Within PBEsol on rescaled r2SCAN geometries, Cl_{i} in Al3Ni2 (space group #164) (another low-energy site, Cl takes the site of one Ni and kicks it out, Cl with 4 Al neighbors and 0.69 Å from the nearest ideal Ni site, host Ni off-lattice) (remark: not checked against measurements; the lowest interstitial has a host atom off its site, which may take a high barrier to reach) is found to have a relative energy (above r2SCAN's most stable site, which has Cl next to 4 Al, host Ni displaced off the lattice sites; without zero-point energy) of 0.03 eV. F_{i} in moly disilicide (MoSi2) (space group #139) (alternative low-energy configuration, F coordinated to 1 Si and 2 Mo, 1.07 Å from the closest Si site of the defect-free lattice) was studied in RPBE on rescaled r2SCAN geometries (remark: not checked against measurements), where its relative energy (above r2SCAN's most stable site, which has F next to 1 Si and 1 Mo; without zero-point energy) equals 0.08 eV. F_{i} in columbium carbide (NbC) (space group #225) (another low-energy configuration, substitutional F on the C sublattice with the ejected C left off-lattice, F with 6 Nb and 4 C neighbors and 0.42 Å from the closest C site of the perfect crystal) was studied in r2SCAN (remark: not checked against measurements), where its relative energy (above r2SCAN's most stable site, which has F next to 6 Nb and 4 C, host C displaced off the lattice sites; without zero-point energy) equals 0.07 eV. Within r2SCAN, H_{i} in elemental tantalum (Ta) (space group #136) (other low-energy H position, CN = 4 (Ta), 1.93 Å to the nearest regular Ta lattice site) (remark: not checked against measurements) is found to have a relative energy (above r2SCAN's most stable site, which has H next to 4 Ta; without zero-point energy) of 0.06 eV.